Calculated properties

According to DFT-PBEsol, Cu diffusion along the coincidence interface of Ru(0001) with N-terminated wurtzite AlN(000-1) (coincidence-site match of 4:3 surface cells, θ = 30°, AlN strain 0.5%, 0.5%) (remark: the same calculation in r2SCAN missed its lab check; an idealized interface) has a migration barrier of the pair of substitutional Cu and a vacancy on Ru sites (along [2-1-10]) of 2.33 eV and a migration barrier of the pair of substitutional Cu and a vacancy on Ru sites (along [01-10]) of 2.33 eV.